Relaxed structures from a DFT study of randomly placed Ge atoms on Al sites in Al3Sc (Pm-3m); 5.8 per 100 lattice sites, or 8% of the Al sites

They can include metastable forms, forms that only their symmetry keeps from distorting, and reference structures, such as a clean host or a free molecule. Many lattices were held, and may come from another functional. Learned potentials proposed many of the starting structures, and made any amorphous part.

A periodic cell (144 Al, 12 Ge and 52 Sc atoms), relaxed in PBEsol with the lattice free:
208
Lattice="-0.0059 8.1567 -12.2218 0.0015 12.2311 8.1453 16.2584 -0.0022 0.0064" pbc="T T T"
Sc 16.249 8.155 -12.212
Al 2.029 8.146 -10.179
Al 6.096 8.136 -10.217
Al 10.157 8.152 -10.181
Al 14.216 8.161 -10.17
Al 4.039 10.197 -10.218
Al 8.143 10.194 -10.228
Al 12.191 10.187 -10.175
Al 16.251 10.198 -10.183
Al 10.115 6.124 -8.16
Al 14.26 6.118 -8.154
Al 2.034 10.202 -8.151
Ge 6.093 10.191 -8.164
Al 10.153 10.193 -8.153
Sc -0.006 12.234 -8.156
Sc 4.099 12.195 -8.15
Sc 8.085 12.193 -8.155
Sc 12.188 12.233 -8.152
Al 6.084 6.113 -8.134
Al 2.041 6.161 -8.124
Sc 12.186 8.12 -8.106
Sc 0.001 8.167 -8.146
Sc 4.099 8.196 -8.145
Sc 8.087 8.19 -8.15
Al 14.219 10.191 -8.141
Al 6.089 14.231 -8.129
Al 12.158 14.252 -6.153
Al 2.043 4.084 -6.109
Al 6.075 4.086 -6.102
Al 0.001 6.118 -6.11
Al 4.065 6.108 -6.116
Al 8.116 6.104 -6.096
Ge 12.189 6.118 -6.103
Al 6.09 8.137 -6.08
Al 2.035 8.166 -6.111
Al 10.121 8.167 -6.108
Al 14.255 8.178 -6.103
Al 0.005 10.202 -6.108
Al 4.046 10.206 -6.072
Al 8.135 10.198 -6.08
Al 12.183 10.19 -6.107
Al 2.032 12.235 -6.115
Al 6.091 12.248 -6.076
Al 10.158 12.23 -6.118
Al 14.217 12.215 -6.136
Al 0.019 14.245 -6.145
Al 4.047 14.275 -6.108
Al 8.146 14.272 -6.122
Al 2.023 16.303 -6.107
Al 6.082 16.304 -6.103
Al 10.167 16.308 -6.126
Ge 14.224 16.305 -6.103
Sc 12.196 4.112 -4.106
Al 6.083 6.141 -4.088
Al 10.116 6.109 -4.055
Al 14.261 6.116 -4.055
Al 2.038 6.151 -4.098
Sc 12.19 8.119 -4.103
Sc 0 8.161 -4.074
Sc 4.061 8.169 -4.069
Sc 8.124 8.156 -4.066
Al 2.022 10.208 -4.073
Al 6.091 10.201 -4.068
Al 10.172 10.195 -4.065
Al 14.218 10.193 -4.069
Sc 8.141 12.234 -4.074
Sc 12.219 12.258 -4.069
Sc 16.215 12.264 -4.068
Al 1.988 14.251 -4.1
Al 6.13 14.274 -4.096
Al 10.172 14.275 -4.075
Sc 8.131 16.309 -4.076
Sc 12.269 16.267 -4.104
Sc 16.2 16.264 -4.069
Al 6.087 18.337 -4.082
Al 10.166 18.337 -4.067
Al 2.023 18.366 -4.085
Sc 4.061 20.38 -4.078
Sc 12.196 20.379 -4.07
Sc 8.077 4.033 -3.982
Sc 0.04 4.08 -4.04
Sc 4.051 4.077 -4.015
Sc 4.06 12.265 -4.043
Ge 14.216 14.222 -4.008
Sc 4.018 16.265 -3.987
Al 14.227 18.367 -4.045
Al 12.198 2.033 -2.053
Ge 1.97 16.375 -2.05
Al 4.06 1.979 -2.038
Ge 8.198 1.98 -2.038
Al 16.24 2.004 -2.036
Ge 2.032 4.083 -2.038
Ge 6.032 4.133 -2.039
Al 10.201 4.091 -2.039
Al 14.229 4.069 -2.038
Al 12.195 6.123 -2.03
Al 16.249 6.15 -2.027
Al 4.057 6.191 -2.034
Al 8.137 6.152 -2.029
Al 2.031 8.171 -2.029
Al 6.092 8.161 -2.03
Al 10.161 8.153 -2.027
Al 14.218 8.159 -2.036
Al 4.063 10.198 -2.035
Al 8.133 10.19 -2.037
Al 12.189 10.189 -2.041
Al 16.25 10.194 -2.036
Al 1.999 12.218 -2.041
Al 6.131 12.223 -2.039
Al 10.17 12.233 -2.033
Al 14.213 12.213 -1.993
Ge 4.121 14.22 -2.036
Al 16.253 14.249 -1.999
Al 8.136 14.273 -2.036
Al 12.174 14.272 -1.984
Al 6.127 16.333 -2.035
Al 10.173 16.31 -2.038
Al 14.22 16.322 -1.991
Al 12.188 18.34 -2.029
Al 4.076 18.383 -2.034
Al 8.128 18.358 -2.044
Al 16.248 18.378 -2.036
Sc 8.09 4.027 -0.09
Sc 4.052 4.075 -0.065
Sc 4.023 16.272 -0.084
Sc 8.137 0.024 -0.034
Al 2.027 2.009 0.014
Al 6.066 2.011 0.028
Al 10.204 2.033 0.012
Al 14.228 2.04 0.002
Sc 0.032 4.076 -0.041
Sc 12.199 4.077 -0.003
Al 6.089 6.116 -0.001
Al 10.154 6.112 0.001
Al 14.227 6.11 -0.001
Al 2.036 6.15 0.023
Sc 0 8.158 0.002
Sc 4.099 8.166 0.041
Sc 8.086 8.156 0.037
Sc 12.188 8.184 0.031
Al 2.037 10.193 -0.002
Al 6.091 10.231 -0.015
Al 10.122 10.187 -0.017
Al 14.249 10.189 -0.002
Sc -0.003 12.232 0
Sc 8.131 12.234 0.003
Sc 12.189 12.2 0.038
Sc 4.066 12.264 -0.034
Al 2.006 14.242 0.04
Al 6.126 14.277 0.031
Al 10.162 14.273 0.014
Al 14.223 14.278 -0.007
Sc 0.035 16.315 -0.028
Sc 8.124 16.312 0.006
Sc 12.19 16.344 0.047
Al 2.036 4.075 2.032
Al 6.092 4.086 1.988
Al 10.153 4.077 2.029
Al 14.234 4.082 2.029
Al 0.012 6.113 2.035
Al 4.047 6.077 2.039
Al 8.142 6.062 2.027
Al 12.182 6.121 2.038
Al 10.124 8.126 2.042
Al 14.255 8.121 2.01
Ge 6.093 8.152 2.038
Al 0.03 10.191 2.011
Al 4.044 10.23 2.034
Al 8.147 10.226 2.046
Ge 12.119 10.187 1.987
Al 2.035 12.227 2.037
Al 6.091 12.225 2.034
Al 10.127 12.258 2.045
Al 14.258 12.267 2.01
Al 0.003 14.274 2.044
Al 4.061 14.276 2.029
Al 12.203 14.268 2.042
Al 14.275 16.284 2.044
Al 2.032 8.153 2.051
Al 8.118 14.276 2.054
Al 10.112 16.29 2.057
Sc 4.103 8.148 4.043
Sc 8.087 8.147 4.038
Sc 12.241 12.149 4.032
Al 2.028 14.234 4.045
Al 6.058 14.246 4.039
Al 2.038 6.118 4.074
Al 10.159 6.118 4.064
Al 14.224 6.093 4.056
Sc 12.273 8.238 4.059
Sc 16.192 8.186 4.114
Al 2.034 10.18 4.087
Al 6.094 10.218 4.096
Al 10.128 10.184 4.091
Ge 14.276 10.231 4.083
Sc 4.064 12.226 4.075
Sc 16.235 12.198 4.08
Sc 8.127 12.257 4.109
Al 10.212 14.259 4.062
Al 14.229 14.268 4.08
Al 0.025 10.211 6.145
Al 4.055 10.165 6.124
Al 8.136 10.18 6.116
Al 12.179 10.205 6.141
Al 2.028 12.228 6.108
Al 6.073 12.202 6.116
Al 10.208 12.212 6.102
Al 14.227 12.241 6.142

A periodic cell (144 Al, 12 Ge and 52 Sc atoms), relaxed in PBEsol with the lattice free:
208
Lattice="-12.2165 -8.1559 -4.0643 -8.1417 4.0609 12.2189 -4.0603 12.229 -8.1545" pbc="T T T"
Al -14.245 4.075 -10.19
Al -12.212 6.119 -10.187
Al -14.255 6.066 -8.163
Al -10.183 6.129 -8.158
Sc -8.136 8.145 -8.155
Al -6.104 10.19 -8.159
Al -14.256 -1.995 -8.133
Al -14.25 2.037 -8.146
Sc -16.317 4.032 -8.144
Sc -12.21 4.082 -8.149
Sc -12.295 8.186 -8.104
Ge -10.169 0.053 -6.151
Al -8.159 10.19 -6.151
Al -6.102 12.248 -6.156
Al -12.24 -2.067 -6.143
Al -14.239 0 -6.103
Al -16.258 2.026 -6.07
Al -12.237 2.066 -6.111
Al -8.116 2.067 -6.1
Al -18.315 4.083 -6.075
Al -14.252 4.076 -6.108
Al -10.167 4.072 -6.11
Al -16.3 6.075 -6.103
Al -12.185 6.08 -6.112
Al -8.141 6.112 -6.107
Ge -14.245 8.089 -6.058
Al -10.177 8.148 -6.115
Al -6.104 8.139 -6.147
Al -4.041 10.194 -6.15
Sc -12.187 -4.051 -4.07
Al -14.237 -2.042 -4.073
Sc -16.276 -0.014 -4.062
Sc -12.122 -0.047 -4.113
Al -18.317 2.019 -4.068
Al -14.231 2.016 -4.058
Al -10.201 2.065 -4.081
Al -6.087 2.057 -4.091
Sc -16.278 4.055 -4.064
Sc -12.211 4.067 -4.071
Sc -4.032 4.079 -4.111
Al -18.308 6.111 -4.074
Al -14.243 6.07 -4.059
Al -10.167 6.116 -4.074
Al -6.099 6.115 -4.077
Sc -12.23 8.144 -4.106
Sc -16.244 8.174 -4.069
Sc -8.101 8.183 -4.081
Sc -4.101 8.192 -4.078
Al -14.205 10.182 -4.084
Al -10.161 10.188 -4.086
Ge -6.101 10.19 -4.084
Sc -8.092 12.191 -4.083
Ge -10.166 -2.086 -4.022
Sc -8.185 -0.002 -4.032
Sc -8.136 4.047 -4.044
Al -18.313 4.05 -2.061
Al -20.373 6.101 -2.072
Al -16.259 6.101 -2.066
Al -18.313 8.12 -2.067
Al -10.168 8.136 -2.05
Al -12.224 -6.118 -2.021
Al -14.233 -4.09 -2.018
Al -10.185 -4.12 -2.033
Al -12.249 -2.051 -2.029
Al -8.118 -2.076 -2.043
Al -16.27 -2.049 -2.026
Ge -6.064 -0.063 -2.046
Al -14.231 -0.007 -2.037
Al -10.195 0.013 -2.037
Al -16.276 2.021 -2.024
Al -12.209 2.023 -2.033
Ge -8.178 2.079 -2.042
Al -4.056 2.067 -2.038
Al -14.245 4.052 -2.023
Al -10.207 4.088 -2.032
Al -6.067 4.099 -2.046
Al -2.033 4.077 -2.043
Al -12.216 6.107 -2.038
Al -8.134 6.111 -2.042
Al -4.058 6.117 -2.046
Al -14.216 8.128 -2.033
Al -6.099 8.123 -2.009
Ge -16.329 10.124 -2.035
Al -12.176 10.15 -2.045
Al -8.154 10.181 -2.013
Al -10.161 12.223 -2.049
Sc -8.121 0.016 -0.091
Al -14.238 -6.114 0.012
Sc -16.276 -4.082 0.011
Al -14.235 -2.051 0.021
Al -6.119 -2.082 0.012
Ge -10.164 -1.989 -0.041
Sc -16.279 -0.014 0.007
Sc -12.176 -0.039 0.008
Sc -4.1 -0.004 -0.033
Sc -0.006 -0.003 -0.003
Al -18.316 2.026 0.007
Al -14.246 2.022 0.011
Al -10.206 2.031 0.03
Al -2.029 2.046 -0.003
Al -6.075 2.06 0.027
Sc -8.138 4.041 -0.033
Sc -20.315 4.103 -0.003
Sc -16.31 4.094 0.005
Sc -12.218 4.065 0.006
Sc -4.063 4.075 0
Al -22.378 6.099 -0.004
Ge -18.312 6.101 0.013
Al -14.25 6.101 0.002
Al -10.172 6.103 0.002
Al -6.1 6.106 0.005
Sc -20.321 8.134 -0.038
Sc -16.316 8.129 -0.027
Sc -12.202 8.137 0
Sc -8.136 8.141 -0.002
Al -14.215 10.135 0.021
Al -18.321 10.174 0.031
Al -10.173 10.181 0.004
Sc -12.233 12.215 -0.042
Sc -8.135 12.22 -0.008
Al -10.171 14.255 -0.019
Sc -12.13 -4.046 0.056
Al -16.278 -6.121 2.046
Al -14.24 -4.093 2.047
Al -16.282 -2.046 2.048
Al -18.32 -0.007 2.038
Al -6.105 0.002 2.035
Al -16.281 2.021 2.047
Al -8.134 2.028 2.028
Al -4.058 2.032 2.042
Al -20.34 2.065 2.036
Al -22.38 4.062 2.041
Al -14.255 4.06 2.047
Al -10.173 4.066 2.03
Al -6.1 4.073 2.036
Al -12.216 6.105 2.041
Al -8.135 6.102 2.03
Al -14.238 8.132 2.042
Al -10.171 8.143 2.038
Al -6.107 8.146 2.043
Al -16.278 10.177 2.023
Al -12.202 10.174 2.034
Al -8.134 10.181 2.036
Al -14.241 12.201 2.017
Al -10.175 12.222 2.021
Al -12.206 14.246 2.021
Al -12.227 -2.013 2.081
Al -8.11 -1.997 2.053
Al -14.241 -0.001 2.055
Al -10.166 0.01 2.063
Al -12.218 2.017 2.053
Al -18.313 4.048 2.066
Al -20.373 6.105 2.062
Al -16.26 6.105 2.068
Al -18.318 8.165 2.055
Al -14.251 -2.047 4.048
Sc -20.394 -0.014 4.039
Al -10.173 2.062 4.049
Sc -16.29 -4.057 4.111
Al -18.358 -2.052 4.065
Sc -16.289 -0.048 4.114
Sc -8.16 -0.004 4.102
Al -18.321 1.994 4.059
Al -14.249 2.02 4.076
Al -6.092 2.023 4.064
Sc -20.324 4.068 4.1
Sc -16.313 4.066 4.106
Sc -12.215 4.064 4.074
Sc -8.134 4.07 4.069
Al -18.317 6.136 4.056
Al -14.246 6.104 4.085
Al -10.174 6.073 4.051
Al -6.102 6.111 4.068
Sc -16.279 8.145 4.07
Sc -12.168 8.14 4.109
Sc -8.174 8.147 4.103
Al -14.237 10.168 4.057
Al -10.162 10.222 4.052
Sc -12.207 12.216 4.062
Sc -12.169 -0.048 4.165
Al -18.354 -4.106 6.116
Al -20.363 -2.054 6.115
Ge -16.296 -2.063 6.119
Al -18.363 -0.02 6.081
Al -14.254 0.007 6.111
Ge -10.124 0.045 6.11
Al -16.272 2.006 6.095
Al -12.236 2.058 6.116
Al -8.121 2.06 6.105
Al -14.268 4.057 6.125
Al -10.183 4.063 6.113
Al -6.093 4.068 6.108
Al -12.232 6.066 6.111
Al -8.127 6.075 6.103
Al -14.239 8.146 6.108
Ge -10.174 8.145 6.107
Al -12.221 10.214 6.108
Sc -12.17 -0.067 8.063
Sc -16.32 -0.028 8.111
Al -14.253 1.98 8.133
Sc -8.144 4.063 8.142
Al -18.355 -2.066 8.165
Al -10.183 2.055 8.165
Sc -12.247 4.056 8.178
Al -10.18 6.069 8.16
Al -14.259 -0.02 10.179
Al -12.21 1.971 10.168
Al -10.18 4.061 10.187

A periodic cell (144 Al, 12 Ge and 52 Sc atoms), relaxed in PBEsol with the lattice free:
208
Lattice="-4.0805 12.2253 -0.003 -0.0005 0.0039 -16.2695 -16.3044 -4.0693 0.0005" pbc="T T T"
Sc -4.075 0.003 -16.266
Al -14.274 2.019 -16.257
Al -10.201 2.045 -16.267
Al -6.15 2.04 -16.255
Al -2.018 2.036 -16.263
Sc -8.164 4.082 -16.268
Al -18.336 6.145 -16.255
Al -14.276 6.149 -16.247
Al -2.037 6.08 -16.248
Sc -8.152 8.196 -16.235
Al -16.314 -2.02 -14.261
Al -12.214 -2.032 -14.268
Al -14.269 0.025 -14.262
Al -4.074 6.11 -14.254
Al -18.342 8.14 -14.263
Al -6.07 8.142 -14.251
Al -8.153 -2.032 -14.237
Al -10.201 0.009 -14.227
Al -6.146 0.017 -14.241
Al -1.998 0.019 -14.231
Al -16.305 2.036 -14.225
Al -12.232 2.033 -14.232
Al -8.167 2.046 -14.235
Al -4.077 2.035 -14.246
Al -18.328 4.089 -14.241
Al -14.283 4.075 -14.238
Al -10.207 4.082 -14.243
Al -6.118 4.084 -14.246
Al -2.034 4.07 -14.227
Al -16.308 6.12 -14.221
Al -12.244 6.11 -14.239
Al -8.154 6.124 -14.245
Al -10.226 8.135 -14.242
Al -14.281 8.155 -14.223
Ge -8.149 10.2 -14.249
Al -4.073 10.204 -14.233
Ge -14.269 -2.03 -12.31
Sc -8.154 8.195 -12.253
Sc -16.269 -3.976 -12.155
Al -10.154 -2.031 -12.206
Sc -12.262 -0.075 -12.159
Sc -8.154 0.007 -12.202
Sc -4.079 -0.035 -12.246
Al -14.239 2.026 -12.216
Al -10.204 2.031 -12.2
Al -6.117 2.038 -12.21
Al -2.079 2.043 -12.21
Sc -16.308 4.043 -12.165
Sc -12.233 4.076 -12.204
Sc -8.16 4.081 -12.211
Sc -4.087 4.079 -12.213
Al -18.339 6.134 -12.21
Al -14.282 6.124 -12.21
Al -10.195 6.118 -12.206
Al -6.12 6.126 -12.207
Al -2.058 6.102 -12.229
Sc -16.34 8.235 -12.16
Sc -12.23 8.152 -12.204
Sc -4.07 8.159 -12.215
Al -10.226 10.19 -12.187
Al -6.07 10.212 -12.201
Sc -16.273 -0.041 -12.127
Al -10.158 0.025 -10.156
Al -6.113 0.007 -10.178
Al -2.083 -0.005 -10.17
Ge -16.322 2.025 -10.168
Al -12.22 2.032 -10.165
Al -4.081 2.039 -10.169
Al -8.153 2.052 -10.163
Al -18.383 4.114 -10.168
Al -14.236 4.096 -10.172
Al -10.178 4.068 -10.167
Al -6.121 4.064 -10.207
Al -2.123 4.076 -10.151
Al -16.306 6.12 -10.17
Al -12.215 6.117 -10.168
Al -8.171 6.13 -10.213
Al -4.065 6.123 -10.205
Al -14.224 8.131 -10.16
Al -10.183 8.153 -10.168
Al -6.126 8.183 -10.211
Al -12.236 10.189 -10.162
Al -8.159 10.187 -10.175
Al -4.084 10.204 -10.169
Ge -16.389 -2.009 -10.118
Ge -12.153 -2.03 -10.117
Al -14.238 0.012 -10.133
Al -18.346 8.119 -10.144
Sc -16.308 -4.026 -8.167
Sc -16.28 0.011 -8.158
Sc -16.313 4.043 -8.173
Al -10.175 6.081 -8.154
Ge -6.124 6.177 -8.198
Sc -16.305 8.185 -8.168
Al -10.184 10.216 -8.155
Al -14.27 -2.051 -8.116
Al -10.151 -2.031 -8.124
Sc -12.264 -0.024 -8.121
Sc -8.145 0.006 -8.131
Sc -4.084 0.002 -8.132
Al -10.182 2.047 -8.137
Al -6.119 2.012 -8.149
Al -14.242 2.07 -8.122
Al -2.091 2.06 -8.124
Sc -12.224 4.08 -8.137
Sc -8.068 4.122 -8.101
Sc -4.176 4.123 -8.09
Al -18.351 6.112 -8.124
Al -14.267 6.119 -8.131
Al -2.084 6.107 -8.114
Sc -8.154 8.128 -8.104
Sc -4.119 8.128 -8.135
Sc -12.183 8.151 -8.097
Al -6.12 10.198 -8.141
Al -16.327 -2.05 -6.111
Al -12.209 -2.064 -6.102
Al -8.161 -2.005 -6.096
Ge -14.275 0.014 -6.099
Al -10.202 0.009 -6.105
Al -6.114 0.003 -6.094
Al -2.037 -0.005 -6.104
Al -8.181 2.013 -6.102
Al -4.066 2.011 -6.09
Al -16.338 2.074 -6.107
Al -12.198 2.076 -6.1
Al -18.342 4.089 -6.101
Al -14.28 4.08 -6.098
Al -10.182 4.082 -6.098
Al -2.051 4.078 -6.111
Al -16.304 6.113 -6.117
Al -12.24 6.079 -6.099
Al -8.158 6.12 -6.073
Al -4.057 6.143 -6.057
Al -18.346 8.155 -6.114
Al -14.261 8.15 -6.113
Ge -10.185 8.158 -6.1
Al -6.114 8.174 -6.066
Al -8.14 10.227 -6.094
Al -4.082 10.193 -6.11
Ge -6.115 4.034 -6.045
Al -14.265 -2.06 -4.056
Al -10.189 -2.034 -4.069
Sc -16.277 0.004 -4.104
Sc -12.26 0.005 -4.103
Sc -8.158 -0.001 -4.066
Sc 0.001 0.002 -4.074
Al -14.273 2.047 -4.074
Al -10.195 2.043 -4.067
Al -6.149 2.008 -4.063
Al -2.011 2.042 -4.084
Sc -4.111 4.039 -4.056
Sc -8.128 4.078 -4.089
Al -18.34 6.147 -4.096
Al -2.038 6.077 -4.085
Al -14.269 6.15 -4.088
Sc -16.306 8.157 -4.078
Sc -12.195 8.153 -4.106
Sc -8.186 8.158 -4.095
Al -6.118 10.193 -4.067
Sc -4.077 0.036 -4.025
Sc -16.309 4.084 -4.012
Sc -12.267 4.081 -4.031
Al -10.194 6.082 -4.046
Al -6.115 6.147 -4.043
Sc -4.04 8.152 -4.032
Al -10.189 10.223 -4.048
Al -16.307 -2.031 -2.042
Al -12.227 -2.03 -2.043
Al -14.262 -0.003 -2.042
Al -10.197 0 -2.043
Al -6.145 -0.017 -2.02
Al -2.013 -0.012 -2.031
Al -16.305 1.981 -2.041
Al -12.211 2.01 -2.039
Al -8.161 2.042 -2.033
Ge -4.086 2.031 -2.028
Ge -18.331 4.066 -2.038
Ge -14.28 4.092 -2.034
Al -10.197 4.075 -2.032
Al -6.154 4.095 -2.031
Al -2.015 4.091 -2.049
Al -8.158 6.129 -2.026
Al -4.093 6.074 -2.035
Al -16.302 6.182 -2.039
Al -12.219 6.151 -2.038
Al -18.345 8.161 -2.039
Al -14.26 8.154 -2.047
Al -10.186 8.158 -2.034
Al -6.116 8.153 -2.031
Al -12.238 10.185 -2.043
Al -8.147 10.191 -2.03
Al -4.088 10.214 -2.042
Sc -16.307 4.079 -0.061
Sc -16.302 -4.068 -0.005
Al -14.264 -2.032 0
Al -10.186 -2.034 -0.011
Sc -16.309 0.002 -0.006
Sc -12.226 0.002 -0.009
Sc -8.162 0.001 0
Sc -4.078 4.033 -0.04
Sc -12.274 4.077 -0.034
Al -10.195 6.115 -0.006
Al -6.114 6.117 -0.006
Sc -4.029 8.146 -0.04
Sc -16.303 8.158 -0.005
Sc -12.237 8.151 -0.002
Al -10.221 10.189 -0.018
Al -6.08 10.188 -0.01
